Calculated properties

## TaNiCo2Cu2 (space group Imm2, no. 44)
r2SCAN meta-GGA results
volumetric mass density: 11.13 g/cm³
average nearest-neighbor distance ⟨d_NN⟩: 2.439 Å
length of lattice vector a: 4.592 Å
unit-cell parameter b: 4.703 Å
cell parameter along the c axis: 6.696 Å
mean interatomic distance between copper and its 6 nearest neighbouring atoms: 2.348 Å

## Sm2ZnAl (space group P4/mmm, no. 123)
HSE06 hybrid DFT results
magnetization M: 2.74 μ_B/atom